First-principles data

[r²SCAN] MgPdSn [Pnma, #62]: share of sunlight that a flat surface absorbs = 34 %, plasmonic quality −ε1/ε2 at 633 nm = 1.29, reflectance at 633 nm = 72 %, transmittance of daylight through a film 10 nm thick = 53 %, contrast of the reflectance between polarisations at 633 nm = 7 points, ratio of the second-greatest to the greatest of the three principal plasma energies = 0.94
[r²SCAN] CaBe2Ge2-type ThNi2P2: share of sunlight that a flat surface absorbs = 49 %, plasmonic quality −ε1/ε2 at 633 nm = 0.00, reflectance at 633 nm = 50 %, contrast of the reflectance between polarisations at 633 nm = 8 points, ratio of the second-greatest to the greatest of the three principal plasma energies = 1, transmittance of daylight through a film 10 nm thick = 24 %
[r²SCAN] Sc3HgC [Pm-3m]: share of sunlight that a flat surface absorbs = 55 %, plasmonic quality −ε1/ε2 at 633 nm = 0.00, reflectance at 633 nm = 41 %
[r²SCAN] YRh6Ge4 [P-6m2, #187]: share of sunlight that a flat surface absorbs = 45 %, plasmonic quality −ε1/ε2 at 633 nm = 0.00, reflectance at 633 nm = 55 %, transmittance of daylight through a film 10 nm thick = 23 %, contrast of the reflectance between polarisations at 633 nm = 1 points, mean ε2 of the transitions between bands from 800 to 2500 nm = 35.8
[r²SCAN] TiRhPt2 [P4/mmm]: share of sunlight that a flat surface absorbs = 38 %, plasmonic quality −ε1/ε2 at 633 nm = 0.00, reflectance at 633 nm = 64 %, transmittance of daylight through a film 10 nm thick = 8 %, contrast of the reflectance between polarisations at 633 nm = 0 points, mean ε2 of the transitions between bands from 800 to 2500 nm = 31.3
[r²SCAN] SrIn [Pm-3m, #221]: share of sunlight that a flat surface absorbs = 34 %, plasmonic quality −ε1/ε2 at 633 nm = 0.97, reflectance at 633 nm = 66 %, transmittance of daylight through a film 10 nm thick = 38 %, contrast of the reflectance between polarisations at 633 nm = 0 points, ratio of the second-greatest to the greatest of the three principal plasma energies = 1
[r²SCAN+rVV10] Nb3Si2 [P4/mbm, #127]: share of sunlight that a flat surface absorbs = 43 %, plasmonic quality −ε1/ε2 at 1550 nm = 0.19, reflectance at 1550 nm = 68 %, contrast of the reflectance between polarisations at 1550 nm = 4 points
[r²SCAN] YPt2 [Fd-3m, #227]: share of sunlight that a flat surface absorbs = 40 %, plasmonic quality −ε1/ε2 at 633 nm = 0.00, reflectance at 633 nm = 59 %, transmittance of daylight through a film 10 nm thick = 12 %